First-principles data

α-cristobalite SiO2(101) at a hydroxyl coverage of 4.9 nm⁻² (one OH per silanol Si), reaction Zn-O-H* + AlMe3 → Zn-O-AlMe2* + CH4 (next cycle's ligand exchange; following O-H* + ZnMe2 → O-ZnMe* + CH4 and then O-ZnMe* + H2O → O-Zn(OH)* + CH4; the grafted Zn is bonded to one O and one OH of the surface), cell area 1.63 nm²; HSE06-D3(BJ)//r2SCAN+rVV10 with a ωB97M-V cluster correction (remark: r2SCAN+rVV10 missed its lab check on barriers); energy barrier relative to the adsorbed reactants: 1.30 eV; TS energy relative to isolated reactants: -0.55 eV; reverse activation barrier Ea,r with respect to the adsorbed products: 1.49 eV
F/Ge(111), reaction H(g) + F* → HF(g) (abstraction by a radical) at a surface Ge atom, 1.25 nm² supercell; RPBE//r2SCAN+rVV10 (remark: r2SCAN+rVV10 missed its lab check on barriers); activation barrier relative to the adsorbed state: 0.26 eV; ETS relative to separated reactants: 0.28 eV; Eb,rev referenced to the adsorbed products: 1.95 eV; overall activation energy, largest rise from any state to a later one, with desorption included: 0.28 eV
Cl-terminated Si(001)-(2×1), reaction P(SiH3)3(g) + Cl* → P(SiH3)2* + SiH3Cl(g) (exchange with a surface group; the two bonds swap partners) at a surface Si atom, cell area 2.36 nm²; HSE06-D3(BJ)//r2SCAN+rVV10 with a CCSD(T) cluster correction (remark: not checked against measurements); energy barrier relative to the adsorbed reactants: 1.37 eV; TS energy relative to isolated reactants: 0.96 eV; reverse activation barrier Ea,r with respect to the adsorbed products: 0.89 eV